Calculations on monoclinic YBiO3 [C2/c] (at 600 K) with r2SCAN yield a cubic force at classical thermal amplitudes (% of harmonic) of 23, a percent 4-phonon contribution to τ⁻¹ of heat-carrying phonons of 26 and a tunnelling contribution as a percentage of thermal conductivity of 36.